Calculated properties

HSE predicts that Li substituting for Zn in Ca₃ZnMnO₆ (R3̄c) (1 in 4) (remark: not the ground state) has a calculated max. energy gap near E_F of 3.995 eV, a calculated HOMO-LUMO gap of 0.000 eV, a total magnetic moment per cell of 11 μ_B and a largest local spin magnetic moment μ_spin of 2.909 μ_B.
PET-OMat-S+D3(BJ) (machine-learned potential) gives CdTiN2 (Pna21) a ΔE_f of -0.8 eV/atom.
HSE12s gives the (110) face of Ti₄Ru₅Ga (P4/mmm) (6.5 Å film) (remark: doubtful: it includes the strain energy of another functional's geometry) a surface formation energy of 3.0 J/m².
PBEsol+D3(BJ) gives the (112̄0) face of Cd₃ZnS₂Te₂ (P3m1) (8.5 Å film) an E_vac − E_VBM of 5.6 eV.
GGA-PBEsol gives Mo3N2 (R-3m) a V/N of 11 A^3/atom.
HSE gives the (0001) face of Ca₂Mg₄Zn (R3̄m) (14.8 Å film) a work function φ of 3.8 eV.
DD-RSH-CAM+SOC gives In substituting for Ga (site 3 of 3) in Ga₅AlN₅As (P3) (20% In) a calculated max. energy gap near E_F of 2.308 eV and a calculated HOMO-LUMO gap of 2.308 eV.
r2SCAN+D3(BJ)-ATM gives Sr₃Al₂SnGe (Imm2) a density of states within about 0.2 eV of the Fermi energy of 0.261 states/eV per atom.
LDA+SOC gives the (0001) face of CrRu₃ (P6₃/mmc) (8.4 Å film) a work function φ of 5.1 eV.
r²SCAN predicts that the (100) face of TiRh₅Zn₂ (I4/mmm) (3.9 Å film) has a surface formation energy of 2.3 J/m².
LDA gives a (110) film of CrIr4 (about 8 Å thick ({210} on the underlying cubic axes), with Co for the outermost Ir) a density of states within about 0.2 eV of the Fermi energy of 1.470 states/eV per atom, a spin polarisation in the vicinity of the Fermi level of -5.63 % and a largest local spin magnetic moment μ_spin of 1.326 μ_B.
r²SCAN gives CrCo₄ (I4/m) (remark: doubtful) a V/N of 11 A^3/atom.